Calculated properties

[LAK] MoWS4, sheet, +4.5% uniaxial strain in its plane, at right angles to a shortest lattice vector: ionization potential (IP) = 6.0 eV
[LDA] SnTaSe₄ in P2/m, No. 10: heat of formation = -0.5 eV per atom
[PBE] BiLi₂AsF₁₂ in P-1, No. 2, +1% [001] uniaxial strain: unit-cell parameter a = 5.283 angstrom, unit-cell parameter b = 5.487 angstrom, unit cell dimension c = 9.250 angstrom, crystallographic density Dx = 3.904 g/cm³, average nearest-neighbor distance = 1.914 angstrom, shortest Li nearest-neighbour distance = 2.006 angstrom
[PBE] NiCoTe₂ in R-3m, No. 166: mean density of states in a window of roughly ±0.2 eV centred on EF = 0.879 states/eV per atom, average electron speed at the Fermi level = 4.355 10⁵ m/s
[PET-MAD-S 1.6 (machine-learned potential)] AlInSc₂N₄ in I-4m2, No. 119, (100)-plane biaxial strain: +0.8%: average volume per atom = 11 Å³/atom
[PBEsol] sinoite (Si₂N₂O), under biaxial strain of +2% in the (100) plane, other dimensions fixed (remark: without LO-TO splitting): highest phonon wavenumber at q = 0 (without LO–TO splitting) = 1049 cm-1
[PBE] FeHgBa₂S₄ in P4/mmm, No. 123, (110)-plane biaxial strain: -1% (remark: doubtful: it includes the strain energy of another functional's geometry): elastic strain energy = 10.09 meV/atom
[LDA] Al₃Ga₃NSb₅ in Pmm2, No. 25: average volume per atom = 25 Å³/atom
[MACE-MPA-0 (machine-learned potential)] Hf₂SrPbO₆ in Fm-3m, No. 225: G_VRH = 92.39 GPa, isotropic Young's modulus in the Voigt–Reuss–Hill (VRH) scheme = 234.8 GPa, second-order elastic constant C11 = 325.8 GPa, second-order elastic constant C12 = 92.87 GPa, second-order elastic constant C44 = 79.10 GPa, νH = 0.271
[PBE] VCoSe₄ in Cmmm, No. 65, with the lattice vectors of CoVS₄: mean density of states in a window of roughly ±0.2 eV centred on EF = 0.541 states/eV per atom
[RPBE] HfSSe, sheet, on the lattice of PtSSe (remark: doubtful): E_vac − E_CBM = 4.9 eV
[PBEsol] Ta₂Si₃C₅ in I-4m2, No. 119, (001)-plane biaxial strain: +0.8%: average volume per atom = 12 Å³/atom